NaCeTi2O6 (Pmn21) by r2SCAN+U shifted to the HSE06 gap -> refractive index n along [100] at λ = 589 nm 2.56, refractive index along the b axis at 589 nm 2.54, index of refraction for c-polarized light (589 nm) 2.49